At the DFT-LDA level, GeSb₂S₂Te₂ [R3m] (remark: doubtful: it includes the strain energy of another functional's geometry) shows an E_form of -0.15 eV per atom.